Relaxed structures from a DFT study of Ga on Ge's site next to Si on Ge's site in GeO2 (P42/mnm)

They can include metastable forms and reference structures, such as a clean host or a free molecule. Learned potentials proposed many of the starting structures, and made any amorphous part.

A periodic cell (GaGe46O96Si, charge +1, net moment 2 μB), relaxed in HSE06:
144
Lattice="0 8.8155 8.5845 8.8155 0 -8.5845 0 8.8155 -8.5845" pbc="T T T"
O 7.458 7.473 -14.317
Ge 8.812 8.804 -14.31
O 7.975 9.68 -12.886
Ge 6.633 11.03 -12.88
Ge 8.749 4.474 -11.511
O 7.449 7.486 -11.466
Ge 4.421 8.802 -11.464
O 5.763 10.161 -11.452
Ge 8.812 8.816 -11.449
O 7.466 11.876 -11.444
O 7.929 5.294 -10.096
Ge 6.61 6.613 -10.028
O 5.274 7.949 -10.022
O 3.585 9.638 -10.005
O 7.959 9.661 -10.013
Ge 6.613 11.01 -10.015
O 5.25 12.356 -10.008
O 7.959 14.079 -10.02
O 7.482 3.037 -8.581
Ge 4.415 4.408 -8.581
O 5.789 5.74 -8.573
O 7.483 7.433 -8.573
O 3.072 7.462 -8.582
Ge 4.453 8.77 -8.578
O 5.76 10.151 -8.582
O 7.46 11.869 -8.587
Ge 8.812 13.226 -8.595
Ga 8.664 4.558 -8.539
O 7.97 0.861 -7.15
Ge 6.622 2.218 -7.155
O 3.557 5.259 -7.153
Ge 2.21 6.607 -7.154
O 0.862 7.968 -7.158
O 3.584 9.639 -7.157
O 7.964 9.666 -7.153
Ge 6.616 11.013 -7.154
O 5.254 12.36 -7.158
O 7.959 14.079 -7.166
Ge 6.607 15.431 -7.157
O 5.273 3.561 -7.145
Ge 6.618 6.604 -7.121
O 5.275 7.948 -7.14
Ge 2.289 10.934 -7.14
O 7.948 5.275 -6.966
O 5.782 1.376 -5.723
O 3.052 3.062 -5.719
O 7.539 3.108 -5.73
Ge 4.406 4.41 -5.717
O 1.351 5.759 -5.725
O 5.724 5.781 -5.697
O 3.063 7.462 -5.719
O 7.442 7.499 -5.697
Ge 4.422 8.801 -5.699
Ge 8.813 8.817 -5.717
O 1.357 10.163 -5.733
O 5.761 10.16 -5.719
O 3.06 11.865 -5.733
O 7.464 11.872 -5.725
Ge 4.419 13.226 -5.725
O 5.75 14.58 -5.733
Si 8.752 4.47 -5.638
O 3.55 0.857 -4.293
Ge 2.19 2.217 -4.293
O 5.272 3.556 -4.292
O 3.544 5.248 -4.28
O 7.965 5.258 -4.315
Ge 2.207 6.605 -4.29
Ge 6.603 6.619 -4.284
O 0.852 7.954 -4.291
O 5.257 7.966 -4.268
O 3.547 9.676 -4.291
O 7.975 9.679 -4.28
Ge 2.18 11.043 -4.294
Ge 6.617 11.015 -4.29
O 0.81 12.412 -4.34
O 5.269 12.371 -4.291
O 3.542 14.063 -4.302
O 7.939 14.099 -4.341
Ge 2.193 15.405 -4.295
Ge 6.593 15.445 -4.305
O 5.253 16.785 -4.314
Ge 4.418 4.41 -2.857
O 5.763 5.754 -2.857
O 3.047 7.458 -2.857
O 7.468 7.459 -2.857
Ge 4.395 8.827 -2.856
Ge 8.813 8.805 -2.856
O 1.337 10.182 -2.869
O 5.764 10.176 -2.857
O 3.041 11.886 -2.869
Ge 0 13.223 -2.861
Ge 4.407 13.226 -2.864
O 1.347 14.572 -2.859
O 5.737 14.59 -2.881
O 3.062 16.275 -2.867
O 3.054 3.053 -2.845
O 1.348 5.73 -2.846
O 7.493 11.875 -2.846
O 0.873 3.534 -1.467
Ge 2.292 2.115 -1.428
O 3.553 5.257 -1.427
Ge 2.206 6.619 -1.418
Ge 6.607 6.616 -1.43
O 0.85 7.957 -1.433
O 5.256 7.966 -1.432
O 3.548 9.675 -1.431
O 7.966 9.669 -1.427
Ge 2.2 11.023 -1.43
Ge 6.604 11.016 -1.418
O 0.852 12.371 -1.434
O 5.266 12.373 -1.433
O 3.562 14.079 -1.429
Ge 2.213 15.425 -1.43
O 0.866 16.788 -1.424
O 1.34 1.385 0.011
O 3.022 3.067 0.011
Ge 4.414 4.42 0.003
O 1.37 5.74 0.004
O 5.755 5.763 0
O 3.057 7.471 0.007
O 7.46 7.468 0
Ge 0 8.808 0.003
Ge 4.405 8.818 0.001
Ge 8.803 8.809 0.003
O 1.351 10.162 0
O 5.751 10.165 0.007
O 3.061 11.872 0
O 1.353 14.578 -0.003
O 3.547 5.253 1.434
Ge 2.189 6.6 1.43
O 0.846 7.949 1.44
O 5.254 7.968 1.436
O 3.55 9.673 1.437
Ge 2.201 11.022 1.429
O 0.853 12.37 1.418
O 0.833 3.574 1.607
Ge 0.002 13.221 2.834
O 1.3 5.684 2.855
O 3.031 7.441 2.861
Ge 4.396 8.827 2.854
O 1.346 10.171 2.866
O 0.852 7.951 4.293
O 0.837 12.386 4.286
O 1.355 10.169 5.739

A periodic cell (GaGe46O96Si, net moment 1 μB), relaxed in HSE06:
144
Lattice="0 8.8155 8.5845 8.8155 0 -8.5845 0 8.8155 -8.5845" pbc="T T T"
O 7.464 7.465 -14.309
Ge 8.809 8.806 -14.309
O 7.972 9.684 -12.885
Ge 6.633 11.033 -12.882
O 7.448 7.491 -11.462
O 5.762 10.171 -11.452
Ge 4.398 8.824 -11.447
Ge 8.81 8.817 -11.448
O 7.468 11.88 -11.445
O 7.927 5.296 -10.089
Ge 6.621 6.602 -10.027
O 5.267 7.956 -10.024
O 3.55 9.673 -10.004
O 7.958 9.669 -10.014
Ge 6.607 11.016 -10.015
O 5.255 12.363 -10.008
O 7.96 14.078 -10.02
Ge 8.808 0.001 -8.58
O 7.451 3.029 -8.57
Ge 4.414 4.41 -8.584
Ga 8.746 4.477 -8.599
O 5.779 5.744 -8.577
O 7.479 7.444 -8.577
O 3.062 7.463 -8.583
Ge 4.43 8.792 -8.596
Ge 8.813 8.809 -8.584
O 5.76 10.16 -8.583
O 7.462 11.873 -8.586
Ge 8.813 13.225 -8.587
Ge 6.613 2.217 -7.159
O 3.553 5.261 -7.155
Ge 2.207 6.607 -7.152
O 5.273 7.95 -7.154
O 0.859 7.965 -7.155
O 3.583 9.639 -7.154
O 7.962 9.67 -7.155
Ge 6.616 11.016 -7.152
O 5.258 12.364 -7.155
O 7.96 14.078 -7.156
Ge 6.61 15.428 -7.154
O 7.96 0.852 -7.146
O 5.262 3.56 -7.145
Ge 6.634 6.589 -7.134
Ge 2.292 10.931 -7.144
O 7.967 5.256 -7.006
O 5.781 1.376 -5.723
O 3.057 3.059 -5.723
O 7.536 3.107 -5.733
Ge 4.404 4.412 -5.72
Si 8.75 4.473 -5.659
O 1.351 5.761 -5.723
O 5.732 5.776 -5.707
O 3.062 7.462 -5.72
O 7.446 7.491 -5.707
Ge 4.429 8.793 -5.71
Ge 8.81 8.819 -5.72
O 1.357 10.162 -5.732
O 5.76 10.161 -5.72
O 3.061 11.866 -5.732
O 7.461 11.871 -5.723
Ge 4.417 13.229 -5.724
Ge 8.813 13.225 -5.722
O 5.758 14.575 -5.725
O 5.279 3.56 -4.298
O 3.552 5.256 -4.286
O 7.965 5.258 -4.326
Ge 2.204 6.612 -4.286
Ge 6.605 6.617 -4.289
O 0.853 7.968 -4.294
O 5.261 7.962 -4.276
O 3.549 9.674 -4.298
O 7.967 9.67 -4.286
Ge 2.18 11.042 -4.298
Ge 6.611 11.019 -4.286
O 0.81 12.413 -4.345
O 5.255 12.369 -4.294
O 3.538 14.066 -4.301
O 7.961 14.077 -4.299
Ge 2.189 15.405 -4.297
Ge 6.612 15.426 -4.294
O 5.254 16.784 -4.301
O 3.072 3.047 -2.867
Ge 0.002 4.405 -2.855
Ge 4.41 4.402 -2.86
O 1.356 5.766 -2.862
O 5.765 5.751 -2.861
O 3.058 7.469 -2.857
O 7.471 7.457 -2.861
Ge 4.396 8.827 -2.858
O 1.335 10.186 -2.871
O 5.754 10.165 -2.857
O 3.037 11.888 -2.871
O 7.457 11.867 -2.862
Ge 0 13.222 -2.866
Ge 4.406 13.228 -2.863
O 1.343 14.571 -2.861
O 5.731 14.59 -2.877
O 3.052 16.276 -2.868
O 0.859 3.548 -1.464
Ge 2.17 2.238 -1.434
O 3.559 5.257 -1.429
Ge 2.205 6.61 -1.422
Ge 6.607 6.616 -1.431
O 0.854 7.968 -1.433
O 5.259 7.964 -1.433
O 3.545 9.677 -1.433
O 7.965 9.664 -1.429
Ge 2.201 11.022 -1.431
Ge 6.612 11.017 -1.422
O 0.852 12.371 -1.433
O 5.254 12.369 -1.433
O 3.554 14.08 -1.43
Ge 2.207 15.431 -1.43
O 0.859 16.783 -1.423
O 1.335 1.379 0.028
O 3.028 3.072 0.028
Ge 4.406 4.414 0.004
O 1.378 5.772 0.015
O 5.757 5.76 0.002
O 3.067 7.48 0.003
O 7.462 7.466 0.002
Ge 4.405 8.817 0.001
O 1.349 10.166 0.001
O 5.743 10.156 0.003
O 3.057 11.874 0.001
O 1.35 14.576 -0.002
O 3.555 5.263 1.439
Ge 2.19 6.61 1.426
O 0.847 7.96 1.44
O 5.259 7.963 1.441
O 3.553 9.669 1.441
Ge 2.201 11.022 1.431
O 0.851 12.372 1.429
O 0.845 3.562 1.61
O 1.3 5.686 2.852
O 3.031 7.441 2.861
Ge 4.406 8.817 2.862
O 1.348 10.166 2.861
O 0.847 7.944 4.287
O 3.553 9.67 4.284
Ge 2.199 11.024 4.291
O 0.853 12.37 4.286
Ge 0.005 8.813 5.724
O 1.36 10.151 5.717

A periodic cell (GaGe46O96Si, charge -1), relaxed in HSE06:
144
Lattice="0 8.8155 8.5845 8.8155 0 -8.5845 0 8.8155 -8.5845" pbc="T T T"
O 7.467 7.463 -14.307
O 7.962 5.261 -12.878
Ge 6.614 6.609 -12.876
O 7.965 9.674 -12.88
O 7.452 7.484 -11.453
O 5.762 10.171 -11.453
Ge 4.407 8.816 -11.439
Ge 8.809 8.817 -11.446
O 7.468 11.877 -11.449
O 7.942 5.28 -10.057
Ge 6.633 6.59 -10.016
O 5.264 7.959 -10.01
O 3.55 9.673 -10.01
O 7.957 9.67 -10.012
Ge 6.608 11.018 -10.018
O 5.261 12.366 -10.012
O 7.962 14.076 -10.03
O 7.429 3.023 -8.581
Ge 4.414 4.41 -8.582
O 5.774 5.745 -8.573
O 7.478 7.449 -8.573
O 3.054 7.463 -8.583
Ge 4.407 8.816 -8.576
Ge 8.813 8.809 -8.582
O 5.76 10.169 -8.583
O 7.466 11.875 -8.589
Ge 8.815 13.224 -8.596
Ga 8.815 4.408 -8.549
Ge 6.625 2.219 -7.152
O 3.548 5.261 -7.155
Ge 2.202 6.611 -7.153
O 0.852 7.957 -7.155
O 5.266 7.957 -7.153
O 3.548 9.675 -7.153
O 7.961 9.675 -7.155
Ge 6.611 11.02 -7.153
O 5.266 12.37 -7.155
O 7.962 14.076 -7.158
Ge 6.611 15.427 -7.154
O 7.962 0.847 -7.145
O 5.253 3.556 -7.145
Ge 6.648 6.574 -7.134
Ge 2.165 11.057 -7.134
O 7.97 5.253 -7.012
O 5.769 1.363 -5.724
O 3.054 3.06 -5.723
O 7.497 3.091 -5.717
Ge 4.404 4.412 -5.721
Si 8.815 4.408 -5.732
O 1.349 5.758 -5.722
O 5.731 5.773 -5.711
O 3.053 7.462 -5.719
O 7.449 7.492 -5.711
Ge 0.003 8.813 -5.721
Ge 4.407 8.816 -5.728
Ge 8.81 8.818 -5.721
O 1.364 10.14 -5.711
O 5.761 10.17 -5.719
O 3.083 11.858 -5.711
O 7.465 11.874 -5.722
Ge 4.409 13.219 -5.721
Ge 8.815 13.224 -5.719
O 5.76 14.571 -5.723
O 7.986 5.236 -4.358
O 0.827 12.395 -4.358
Ge 2.2 2.207 -4.291
Ge 6.628 2.222 -4.305
O 0.852 3.555 -4.293
O 5.265 3.558 -4.295
O 3.55 5.258 -4.288
Ge 2.202 6.611 -4.284
Ge 6.623 6.6 -4.299
O 0.849 7.959 -4.288
O 5.261 7.961 -4.29
O 3.552 9.671 -4.29
O 7.964 9.673 -4.288
Ge 2.191 11.032 -4.299
Ge 6.612 11.021 -4.284
O 5.264 12.373 -4.288
O 3.549 14.074 -4.295
O 5.259 16.78 -4.295
O 3.075 3.046 -2.869
Ge 4.408 4.403 -2.862
O 5.772 5.746 -2.868
O 1.357 5.766 -2.858
O 3.059 7.468 -2.857
O 7.476 7.451 -2.868
Ge 4.407 8.816 -2.867
O 1.337 10.181 -2.868
O 5.755 10.164 -2.857
O 3.042 11.885 -2.868
O 7.456 11.865 -2.858
Ge -0.001 13.224 -2.896
Ge 4.406 13.229 -2.862
O 1.346 14.57 -2.864
O 5.739 14.586 -2.869
O 3.051 16.276 -2.868
Ge -0.001 4.408 -2.837
O 0.871 3.536 -1.472
Ge 2.181 2.227 -1.432
O 3.567 5.264 -1.434
Ge 2.207 6.616 -1.417
Ge 6.612 6.611 -1.434
O 0.855 7.976 -1.434
O 5.264 7.958 -1.437
O 3.549 9.673 -1.437
O 7.959 9.656 -1.434
Ge 2.202 11.021 -1.434
Ge 6.607 11.016 -1.417
O 0.851 12.371 -1.445
O 5.247 12.368 -1.434
O 3.553 14.081 -1.428
Ge 2.205 15.43 -1.434
O 0.857 16.778 -1.428
Ge 0.001 0.008 0.003
O 1.336 1.368 0.012
O 3.04 3.071 0.012
Ge 4.4 4.406 0.003
O 1.384 5.793 0.004
O 5.759 5.757 -0.001
O 3.075 7.484 0.007
O 7.466 7.464 -0.001
Ge 4.407 8.816 0.001
O 5.739 10.148 0.007
O 1.348 10.168 -0.001
O 3.054 11.875 -0.001
O 1.348 14.573 -0.004
O 3.561 5.26 1.439
Ge 2.189 6.598 1.433
O 0.851 7.97 1.439
O 5.262 7.96 1.44
O 3.551 9.672 1.44
Ge 2.202 11.02 1.43
O 0.852 12.371 1.426
O 0.844 3.563 1.572
O 1.317 5.726 2.868
O 3.044 7.453 2.86
Ge 4.407 8.816 2.864
O 1.347 10.169 2.862
Ge 2.186 6.595 4.28
O 0.849 7.958 4.289
O 3.555 9.668 4.289
Ge 0.005 8.815 5.722
O 1.361 10.148 5.715

A periodic cell (GaGe46O96Si, charge +1, net moment 2 μB), relaxed in DD-r2SCAN (24.9% exact exchange):
144
Lattice="0 8.7384 8.5328 8.7384 0 -8.5328 0 8.7384 -8.5328" pbc="T T T"
O 7.394 7.413 -14.231
Ge 8.735 8.73 -14.223
O 7.902 9.6 -12.808
Ge 6.573 10.935 -12.803
Ge 8.668 4.439 -11.446
O 7.385 7.425 -11.398
Ge 4.381 8.727 -11.396
Ge 8.734 8.741 -11.379
O 5.709 10.071 -11.382
O 7.402 11.776 -11.374
O 7.854 5.254 -10.04
Ge 6.548 6.559 -9.968
O 5.23 7.878 -9.962
O 7.886 9.58 -9.952
Ge 6.554 10.916 -9.954
O 7.885 13.96 -9.958
O 3.553 9.555 -9.944
O 5.206 12.247 -9.947
O 7.421 3.016 -8.528
Ge 4.375 4.37 -8.529
Ga 8.577 4.53 -8.49
O 5.736 5.689 -8.521
O 3.047 7.4 -8.53
O 7.419 7.372 -8.521
Ge 4.415 8.693 -8.526
Ge 8.737 8.733 -8.529
O 5.707 10.061 -8.53
O 7.397 11.77 -8.535
Ge 8.734 13.112 -8.542
O 7.898 0.859 -7.107
Ge 6.563 2.201 -7.11
O 5.229 3.53 -7.101
O 3.522 5.217 -7.11
Ge 2.189 6.55 -7.11
Ge 6.557 6.55 -7.076
O 0.857 7.898 -7.114
O 5.231 7.877 -7.096
O 3.552 9.556 -7.114
O 7.89 9.585 -7.11
Ge 2.271 10.836 -7.098
Ge 6.557 10.918 -7.11
O 5.21 12.251 -7.114
O 7.885 13.961 -7.122
Ge 6.547 15.298 -7.113
O 7.873 5.235 -6.923
O 5.726 1.362 -5.689
O 3.027 3.039 -5.684
O 7.474 3.083 -5.694
Ge 4.366 4.373 -5.682
O 1.335 5.707 -5.69
O 5.67 5.73 -5.66
O 3.038 7.4 -5.683
O 7.378 7.437 -5.66
Ge 4.382 8.725 -5.663
Ge 8.734 8.742 -5.682
O 1.342 10.073 -5.699
O 5.707 10.069 -5.683
O 3.034 11.766 -5.699
O 7.4 11.772 -5.69
Ge 4.378 13.111 -5.69
O 5.694 14.452 -5.699
Si 8.67 4.437 -5.597
O 3.515 0.854 -4.266
Ge 2.171 2.199 -4.266
O 5.227 3.524 -4.265
O 3.509 5.206 -4.253
O 7.889 5.218 -4.283
Ge 2.186 6.549 -4.263
Ge 6.543 6.565 -4.256
O 0.846 7.884 -4.265
O 3.512 9.596 -4.265
O 7.901 9.599 -4.253
Ge 2.16 10.948 -4.268
Ge 6.558 10.921 -4.263
O 0.806 12.302 -4.311
O 5.224 12.261 -4.265
O 3.507 13.944 -4.275
O 7.865 13.981 -4.317
Ge 2.172 15.273 -4.27
Ge 6.533 15.313 -4.28
O 5.208 16.638 -4.288
O 5.211 7.896 -4.241
O 1.321 10.092 -2.852
O 3.016 11.786 -2.852
O 5.683 14.461 -2.865
O 3.028 3.03 -2.827
Ge 4.377 4.372 -2.839
O 1.332 5.678 -2.828
O 5.708 5.704 -2.838
O 3.022 7.398 -2.839
O 7.404 7.4 -2.838
Ge 8.735 8.73 -2.839
Ge 4.355 8.752 -2.837
O 5.71 10.085 -2.839
O 7.43 11.775 -2.828
Ge -0.001 13.108 -2.84
Ge 4.367 13.112 -2.847
O 1.331 14.444 -2.841
O 3.036 16.137 -2.85
O 0.867 3.502 -1.455
Ge 2.274 2.095 -1.419
O 3.517 5.213 -1.418
Ge 2.185 6.562 -1.408
Ge 6.548 6.56 -1.42
O 0.843 7.886 -1.424
O 5.212 7.896 -1.422
O 3.513 9.595 -1.422
O 7.894 9.591 -1.418
Ge 2.18 10.928 -1.421
Ge 6.545 10.922 -1.408
O 0.846 12.261 -1.424
O 5.222 12.264 -1.424
O 3.527 13.96 -1.419
Ge 2.192 15.292 -1.421
O 0.86 16.64 -1.414
O 1.327 1.37 0.011
O 2.999 3.042 0.011
Ge 4.374 4.381 0.004
O 1.353 5.687 0.005
O 5.7 5.711 0.001
O 3.031 7.41 0.008
O 7.396 7.407 0.001
Ge 4.365 8.742 0.002
Ge 8.726 8.734 0.004
O 1.335 10.072 0.001
O 5.698 10.076 0.008
O 3.036 11.773 0.001
O 1.337 14.449 -0.002
O 3.51 5.209 1.426
Ge 2.168 6.544 1.423
O 0.839 7.879 1.432
O 5.21 7.898 1.428
O 3.515 9.593 1.428
Ge 2.181 10.927 1.421
O 0.847 12.26 1.41
O 0.831 3.538 1.585
O 1.287 5.634 2.839
O 3.007 7.382 2.844
Ge 4.356 8.751 2.837
O 1.33 10.081 2.849
Ge 0 13.107 2.816
O 0.846 7.881 4.268
O 0.831 12.276 4.261
O 1.339 10.079 5.706

A periodic cell (GaGe46O96Si, net moment 1 μB), relaxed in DD-r2SCAN (24.9% exact exchange):
144
Lattice="0 8.7384 8.5328 8.7384 0 -8.5328 0 8.7384 -8.5328" pbc="T T T"
O 7.401 7.403 -14.223
Ge 8.733 8.73 -14.222
O 7.9 9.603 -12.808
O 7.385 7.43 -11.393
Ge 4.359 8.748 -11.38
Ge 8.733 8.741 -11.379
O 5.708 10.08 -11.383
O 7.404 11.779 -11.376
O 7.853 5.254 -10.034
Ge 6.559 6.548 -9.967
O 5.222 7.885 -9.964
O 7.886 9.587 -9.954
Ge 6.549 10.92 -9.955
O 7.888 13.958 -9.958
O 3.516 9.592 -9.944
O 5.212 12.253 -9.947
Ga 8.664 4.444 -8.554
Ge 8.732 0.002 -8.528
O 7.39 3.006 -8.517
Ge 4.374 4.372 -8.532
O 5.725 5.692 -8.526
O 3.039 7.401 -8.531
O 7.415 7.382 -8.526
Ge 4.393 8.715 -8.545
Ge 8.736 8.733 -8.532
O 5.707 10.069 -8.531
O 7.399 11.772 -8.534
Ge 8.735 13.11 -8.534
O 7.889 0.849 -7.103
Ge 6.554 2.199 -7.114
O 5.218 3.528 -7.101
O 3.519 5.218 -7.112
Ge 2.187 6.55 -7.109
Ge 6.574 6.533 -7.092
O 0.854 7.893 -7.111
O 5.231 7.877 -7.111
O 3.553 9.554 -7.11
O 7.889 9.588 -7.112
Ge 2.277 10.83 -7.102
Ge 6.558 10.92 -7.109
O 5.214 12.253 -7.111
O 7.887 13.959 -7.113
Ge 6.552 15.294 -7.11
O 7.894 5.214 -6.965
O 5.726 1.361 -5.689
O 3.032 3.036 -5.689
O 7.472 3.081 -5.698
Ge 4.365 4.374 -5.685
O 1.337 5.709 -5.688
O 5.68 5.723 -5.672
O 3.038 7.4 -5.685
O 7.384 7.428 -5.672
Ge 4.392 8.716 -5.674
Ge 8.733 8.742 -5.685
O 1.343 10.071 -5.699
O 5.707 10.069 -5.685
O 3.036 11.765 -5.699
O 7.398 11.771 -5.688
Ge 4.377 13.113 -5.69
Ge 8.736 13.11 -5.688
O 5.704 14.445 -5.69
Si 8.668 4.44 -5.62
Ge 6.574 2.199 -4.272
O 5.234 3.527 -4.271
O 3.518 5.214 -4.26
O 7.89 5.217 -4.295
Ge 2.184 6.555 -4.26
Ge 6.546 6.562 -4.262
O 0.849 7.896 -4.268
O 3.514 9.593 -4.272
O 7.894 9.589 -4.26
Ge 2.161 10.946 -4.272
Ge 6.553 10.923 -4.26
O 0.805 12.302 -4.317
O 5.211 12.258 -4.268
O 3.504 13.946 -4.275
O 7.888 13.957 -4.274
Ge 6.553 15.293 -4.268
O 5.21 16.635 -4.275
O 5.216 7.891 -4.249
O 1.321 10.094 -2.854
O 3.013 11.787 -2.854
O 5.677 14.461 -2.861
O 3.028 16.137 -2.851
O 3.048 3.023 -2.85
Ge 0.002 4.367 -2.839
Ge 4.371 4.364 -2.843
O 1.341 5.713 -2.845
O 5.711 5.7 -2.842
O 3.033 7.407 -2.839
O 7.408 7.396 -2.842
Ge 4.356 8.751 -2.84
O 5.701 10.074 -2.839
O 7.394 11.766 -2.845
Ge 0 13.107 -2.846
Ge 4.367 13.112 -2.846
O 1.328 14.441 -2.843
O 0.854 3.515 -1.457
Ge 2.153 2.216 -1.426
O 3.524 5.214 -1.42
Ge 2.185 6.552 -1.413
Ge 6.549 6.558 -1.421
O 0.848 7.896 -1.425
O 5.215 7.892 -1.423
O 3.511 9.596 -1.423
O 7.893 9.583 -1.42
Ge 2.181 10.926 -1.422
Ge 6.555 10.923 -1.413
O 0.847 12.261 -1.423
O 5.211 12.259 -1.425
O 3.52 13.96 -1.421
Ge 2.187 15.296 -1.422
O 0.854 16.634 -1.415
O 1.323 1.363 0.028
O 3.006 3.046 0.028
Ge 4.367 4.376 0.004
O 1.362 5.718 0.016
O 5.703 5.708 0.002
O 3.041 7.416 0.004
O 7.399 7.404 0.002
Ge 4.367 8.741 0.002
O 1.334 10.075 0.001
O 5.691 10.066 0.004
O 3.033 11.773 0.001
O 1.335 14.446 -0.001
O 3.52 5.218 1.43
Ge 2.17 6.553 1.419
O 0.841 7.889 1.431
O 5.216 7.892 1.432
O 3.519 9.588 1.432
Ge 2.182 10.926 1.423
O 0.846 12.262 1.421
O 0.844 3.525 1.59
O 1.287 5.635 2.835
O 3.008 7.381 2.844
Ge 4.367 8.74 2.845
O 1.333 10.075 2.844
Ge 2.169 6.533 4.26
O 0.841 7.873 4.261
O 3.518 9.589 4.257
Ge 2.18 10.927 4.265
O 0.848 12.259 4.26
Ge 0.005 8.737 5.69
O 1.345 10.059 5.683

A periodic cell (GaGe46O96Si, charge -1), relaxed in DD-r2SCAN (24.9% exact exchange):
144
Lattice="0 8.7384 8.5328 8.7384 0 -8.5328 0 8.7384 -8.5328" pbc="T T T"
O 7.404 7.4 -14.22
O 7.89 5.218 -12.799
Ge 6.556 6.551 -12.797
O 7.892 9.592 -12.801
O 7.39 7.421 -11.384
Ge 4.369 8.739 -11.371
Ge 8.732 8.74 -11.377
O 5.709 10.079 -11.383
O 7.405 11.775 -11.379
O 7.87 5.237 -9.997
Ge 6.573 6.534 -9.955
O 7.885 9.588 -9.951
Ge 6.551 10.921 -9.957
O 5.218 12.256 -9.951
O 7.89 13.955 -9.968
O 5.22 7.887 -9.949
O 3.517 9.591 -9.949
O 7.367 2.999 -8.528
Ge 4.376 4.371 -8.529
O 5.72 5.693 -8.521
O 3.03 7.401 -8.531
O 7.414 7.388 -8.521
Ge 4.369 8.739 -8.524
Ge 8.736 8.732 -8.529
O 5.707 10.077 -8.531
O 7.403 11.773 -8.536
O 5.706 14.442 -8.533
O 7.403 16.139 -8.533
O 7.89 0.842 -7.101
Ge 6.568 2.199 -7.108
O 5.21 3.522 -7.101
O 3.515 5.218 -7.111
Ge 6.587 6.52 -7.091
Ge 2.183 6.554 -7.109
O 0.848 7.885 -7.111
O 5.222 7.885 -7.109
O 3.515 9.592 -7.109
O 7.889 9.593 -7.111
Ge 6.554 10.924 -7.109
Ge 2.15 10.958 -7.091
O 5.222 12.26 -7.111
O 7.89 13.956 -7.114
Ge 6.554 15.292 -7.11
O 7.896 5.211 -6.971
O 5.716 1.348 -5.689
O 3.03 3.036 -5.687
O 7.433 3.065 -5.681
Ge 4.366 4.374 -5.686
O 1.335 5.705 -5.687
O 5.678 5.72 -5.676
O 3.03 7.4 -5.684
O 7.387 7.429 -5.676
Ge 0.003 8.736 -5.686
Ge 4.368 8.739 -5.691
Ge 8.734 8.741 -5.686
O 1.35 10.048 -5.676
O 5.707 10.078 -5.684
O 3.059 11.757 -5.676
O 7.402 11.772 -5.687
Ge 4.371 13.104 -5.686
O 5.707 14.441 -5.687
Ge 2.181 2.188 -4.264
Ge 6.569 2.201 -4.278
O 0.847 3.522 -4.266
O 5.222 3.524 -4.268
O 3.516 5.215 -4.262
O 7.913 5.194 -4.328
Ge 6.565 6.542 -4.272
Ge 2.183 6.553 -4.258
O 0.845 7.887 -4.262
O 5.218 7.889 -4.263
O 3.519 9.589 -4.263
O 7.892 9.591 -4.261
Ge 2.172 10.935 -4.272
Ge 6.554 10.924 -4.258
O 0.824 12.283 -4.328
O 5.221 12.262 -4.261
O 3.515 13.953 -4.268
O 5.216 16.63 -4.269
O 3.051 3.022 -2.851
Ge -0.001 13.108 -2.877
O 5.686 14.456 -2.851
Ge -0.001 4.37 -2.818
Ge 4.37 4.364 -2.844
O 1.343 5.713 -2.841
O 5.719 5.694 -2.85
O 3.035 7.405 -2.839
O 7.413 7.389 -2.85
Ge 4.368 8.739 -2.848
O 1.324 10.089 -2.85
O 5.702 10.073 -2.839
O 3.018 11.784 -2.85
O 7.394 11.764 -2.841
Ge 4.367 13.113 -2.844
O 1.332 14.44 -2.846
O 3.028 16.137 -2.85
O 0.867 3.502 -1.464
Ge 2.164 2.205 -1.422
O 3.533 5.221 -1.424
Ge 2.187 6.557 -1.408
Ge 6.554 6.553 -1.424
O 0.85 7.903 -1.424
O 5.221 7.886 -1.427
O 3.516 9.591 -1.427
O 7.887 9.574 -1.424
Ge 2.183 10.925 -1.424
Ge 6.55 10.921 -1.408
O 0.847 12.261 -1.435
O 5.204 12.257 -1.424
O 3.519 13.96 -1.418
Ge 2.186 15.295 -1.424
O 0.852 16.628 -1.418
Ge 0.001 0.007 0.003
O 1.323 1.351 0.012
O 3.017 3.046 0.012
Ga -0.001 4.37 0.034
Ge 4.361 4.368 0.003
O 1.37 5.74 0.005
O 3.05 7.421 0.007
Ge 4.368 8.739 0.002
O 1.334 10.077 0
O 5.687 10.057 0.007
O 3.031 11.774 0
Ge -0.001 13.108 -0.01
O 1.334 14.443 -0.003
O 3.527 5.217 1.431
Ge 2.169 6.54 1.425
O 0.847 7.897 1.431
O 5.219 7.888 1.432
O 3.518 9.59 1.432
Ge 2.183 10.924 1.423
O 0.847 12.26 1.419
O 0.841 3.528 1.561
Si -0.001 4.37 2.834
O 3.021 7.392 2.844
Ge 4.369 8.739 2.847
O 1.333 10.078 2.845
Ge -0.001 13.108 2.849
O 1.304 5.674 2.852
Ge 2.168 6.538 4.255
O 0.845 7.886 4.264
O 3.522 9.586 4.264
Ge 0.004 8.737 5.689
O 1.347 10.056 5.682
